First-principles data

Crystal  Symmetry  Case  Method  Remark  Result
trigonal WMo₂S₃Se₃  P3m1, no. 156  -  HSE06+D3(BJ)  -  calculated width of the largest electronic gap close to EF 1.245 eV; calculated electronic gap between occupied and empty levels 1.245 eV
SrCaNI  P63mc  Te substituting for I, 1 in 8  vdW-DF2  doubtful: the moment doesn't fit the electron count, so bands are partly filled on this k-mesh  total magnetization of the cell 0.555 μ_B; maximum site-projected spin moment 0.216 μ_B
monoclinic tungsten monoboride  C2/c, no. 15  Se_B defect, 1 in 14  HSE  -  N(E) within ~0.4 eV of EF 0.293 states/eV per atom
TiAu2Al  P4/mmm  -  PBEsol+SOC  -  magnetic moment 0.22 μ_B/atom
trigonal Zr₆IrTe₂  P31m, no. 157  W_Zr defect (14-fold site), 1 in 18  vdW-DF2  -  N(E) within ~0.4 eV of EF 0.719 states/eV per atom
monoclinic Li₄SiGeS₆  Cm, no. 8  -  N12  -  cell volume per atom 19.2 Å³ per atom
Fe2CoSn3  Cmmm  -  r²SCAN  -  cell parameter a 5.289 Å; b lattice parameter 9.185 Å; c lattice constant 4.507 Å
orthorhombic Sc₆TeSe  Amm2, no. 38  -  HSE  -  cell volume per atom 22.5 Å³ per atom